Simulation summary

Σ3 (111)[1-10] symmetric tilt grain boundary of CsCl-structured RuAl with substitutional W on Ru sites, 1.62 solutes per nm² of boundary / r²SCAN (remark: not checked against measurements) / segregation energy at the most favourable site relative to the corresponding bulk RuAl site, negative if bound: -0.80 eV